First-principles data

Within r2SCAN, the (10-11) surface of ThNi5 [P6/mmm] is found to have a γ$_{surf}$ of 2.2 J m-2.